Calculated properties

compound, space group, method, remark, result
SrAgBi, Pnma, r2SCAN+rVV10, -, ε_2^inter(0.5 eV) 5.1; ε_2^inter(0.75 eV) 5.2; ε_2^inter(1 eV) 5.8; ε_2^inter(1.25 eV) 7.6; ε_2^inter(1.5 eV) 9.3; ε_2^inter(2 eV) 17
Pt5B2, "C2/c, monoclinic", DFT-r2SCAN, -, absorption cross section per unit volume of a small sphere in water from 400 to 700 nm 18 μm²/μm³; absorption cross section per unit volume of a small sphere in water from 700 to 1350 nm 4.5 μm²/μm³
La4Mg3Ni2, "P2/m, monoclinic", DFT-r2SCAN, -, principal component of the electric field gradient at the nickel site 5.63 ×10²¹ V/m²; (V_xx − V_yy)/V_zz at the Ni site 0.81; magnitude of C_Q(Ni) 22.1 MHz; maximum nickel nuclear quadrupole resonance (NQR) frequency 12.2 MHz
CsNiPS4, "I4/mcm, tetragonal", r2SCAN+rVV10, -, principal component of the electric field gradient at the cesium site 6.85 ×10²¹ V/m²; (V_xx − V_yy)/V_zz at the Cs site 0.00; magnitude of C_Q(Cs) 0.568 MHz; maximum cesium nuclear quadrupole resonance (NQR) frequency 0.122 MHz; principal component of the electric field gradient at the nickel site -19.4 ×10²¹ V/m²; (V_xx − V_yy)/V_zz at the Ni site 0.04
Na3TbHo2S6, "C2/m, monoclinic", DFT-r2SCAN, -, volume 22.5 Å3/atom
La3MgAg, "Cmcm, orthorhombic", DFT-r2SCAN, -, number of electrons in occupied 5d states per La atom 2.4; centre of gravity of the occupied La 5d states with respect to the Fermi energy -1.12 eV; number of electrons in occupied 4f states per La atom 0.1; centre of gravity of the occupied La 4f states with respect to the Fermi energy -0.77 eV; number of electrons in occupied 4d states per Ag atom 9.7; centre of gravity of the occupied Ag 4d states with respect to the Fermi energy -4.71 eV
Ca8PdGa2, "C2/m, monoclinic", DFT-r2SCAN, -, bare conduction-electron plasma energy E_p 2.03 eV; smallest principal Drude plasma energy ħω_p 1.78 eV; lowest plasmon energy 10.31 eV; Q_LSP (−ε′/ε″) at 633 nm 0.44; solar absorptance α_s (opaque) 43 %; daylight transmission at 10 nm thickness 37 %
NiCr3(OH)6Cl2, "R-3m, rhombohedral", r2SCAN+U, -, avg. Bader vol. (Ni) 9.3 Å³; avg. Bader vol. (Cr) 11.6 Å³; avg. Bader vol. (O) 14.4 Å³; avg. Bader vol. (H) 2.1 Å³; avg. Bader vol. (Cl) 29.7 Å³
Pd7AgGa2, "I4/mmm, tetragonal", DFT-r2SCAN, -, ρλ product along the least favorable axis 18.8 ×10⁻¹⁶ Ω m²
lithium triniobate, "C2/c, monoclinic", DFT-r2SCAN, -, electron band mass 1.60 m₀
Ba2OS, "Pnma, orthorhombic", r2SCAN+rVV10, elastically unstable, elastic constant C44 -3.1 GPa; elastic constant C55 17.9 GPa; elastic constant C66 13.9 GPa
Ta2V4C3As3, C2/c, DFT-r2SCAN, -, mean atoms-in-molecules (AIM) charge on Ta 1.71 e; mean atoms-in-molecules (AIM) charge on V 1.33 e; mean atoms-in-molecules (AIM) charge on C -1.87 e; mean atoms-in-molecules (AIM) charge on As -1.03 e